First-principles data

Cr on Ga's site in β-Ga2O3 (C2/m) (in its lowest form at each charge) was studied in HSE06 (remark: the supercell may bias an open shell's anisotropy; not checked against measurements), where its strain derivative of the formation energy in charge state 0 under tensile biaxial strain in the (001) plane equals -2 meV/% and its strain derivative of the defect formation energy under uniaxial tension along [100], charge state 0 equals -1 meV/%.
Zn on In's site in InGaZnO4 (P2/m) (with its cations ordered, in its lowest form at each charge) was studied in DD-r2SCAN (remark: the supercell may bias an open shell's anisotropy; not checked against measurements), where its sensitivity of the defect formation energy to biaxial tensile strain in the (001) plane, charge state +1, electron chemical potential at the VBM equals 92 meV/% and its dE_f/dε (uniaxial stress ∥ [100], tensile ε > 0, q = +1, EF = E_VBM) equals 47 meV/%.
Within HSE06, Na on Mg's site next to a vacancy of O in MgO (Fm-3m) (in its lowest form at each charge) (remark: the supercell may bias an open shell's anisotropy; not checked against measurements) is found to have a minimum dE_f/dε over defect orientations for biaxial tensile strain in the (001) plane, charge state 0 of -127 meV/%, a max. slope of formation energy vs. (001) biaxial tensile strain across orientational variants of the defect, charge 0 of -67 meV/%, a lowest slope of formation energy vs. tensile strain among defect orientations, uniaxial stress along [110], charge 0 of -61 meV/% and a strain sensitivity of the defect formation energy under [110] uniaxial tensile stress, signed maximum over orientations (q = 0) of -32 meV/%.
N on O's site in monoclinic ZrO2 (P21/c) (in its lowest form at each charge) was studied in DD-r2SCAN (remark: the supercell may bias an open shell's anisotropy; not checked against measurements), where its sensitivity of the defect formation energy to biaxial tensile strain in the (001) plane, charge state +2, electron chemical potential at the VBM equals -14 meV/% and its dE_f/dε (uniaxial stress ∥ [100], tensile ε > 0, q = +2, EF = E_VBM) equals 15 meV/%.
Within DD-r2SCAN, hafnium-site silicon in ferroelectric orthorhombic hafnium(IV) oxide (lowest-energy configuration for each charge state) (remark: the supercell may bias an open shell's anisotropy; not checked against measurements) is found to have a sensitivity of the defect formation energy to biaxial tensile strain in the (001) plane, charge state -1, electron chemical potential at the VBM of -74 meV/% and a dE_f/dε (uniaxial stress ∥ [100], tensile ε > 0, q = -1, EF = E_VBM) of -2 meV/%.
A pair made of silicon-site boron and oxygen-site carbon in alpha-quartz silicon(IV) oxide (lowest-energy configuration for each charge state) was studied in HSE06 (remark: the supercell may bias an open shell's anisotropy; not checked against measurements), where its strain derivative of the formation energy in charge state 0 under tensile biaxial strain in the (001) plane equals 164 meV/%, its lowest slope of formation energy vs. tensile strain among defect orientations, uniaxial stress along [100], charge 0 equals 38 meV/% and its strain sensitivity of the defect formation energy under [100] uniaxial tensile stress, signed maximum over orientations (q = 0) equals 160 meV/%.
Within HSE06, a pair made of oxygen-site fluorine and an aluminum vacancy defect in theta-aluminum(III) oxide (lowest-energy configuration for each charge state) (remark: the supercell may bias an open shell's anisotropy; not checked against measurements) is found to have a strain derivative of the formation energy in charge state 0 under tensile biaxial strain in the (001) plane of 110 meV/% and a strain derivative of the defect formation energy under uniaxial tension along [100], charge state 0 of -30 meV/%.
Within DD-r2SCAN, Mo on In's site in bixbyite In2O3 (Ia-3) (in its lowest form at each charge) (remark: the supercell may bias an open shell's anisotropy; not checked against measurements) is found to have a minimum dE_f/dε over defect orientations for biaxial tensile strain in the (001) plane, q = +1, EF at the VBM of 41 meV/%, a biaxial strain coefficient of the defect formation energy ((001) plane, tensile positive), highest value over all orientations, charge state +1, Fermi energy at the valence-band edge of 46 meV/%, a strain derivative of the defect formation energy for uniaxial stress along [110] (tensile strain positive), charge state +1, EF at the VBM, minimum over defect orientations of 4 meV/% and an upper limit over orientations of the formation energy vs. tensile strain slope, uniaxial stress along [110], charge +1, Fermi energy at the valence band edge of 24 meV/%.
Within r2SCAN, Mn on Si's site in β-Si3N4 (P63/m) (in its lowest form at each charge) (remark: the supercell may bias an open shell's anisotropy; not checked against measurements) is found to have a sensitivity of the defect formation energy to biaxial tensile strain in the (001) plane, charge state -1, electron chemical potential at the VBM of -156 meV/%, a strain derivative of the defect formation energy for uniaxial stress along [100] (tensile strain positive), charge state -1, EF at the VBM, minimum over defect orientations of -81 meV/% and an upper limit over orientations of the formation energy vs. tensile strain slope, uniaxial stress along [100], charge -1, Fermi energy at the valence band edge of 3 meV/%.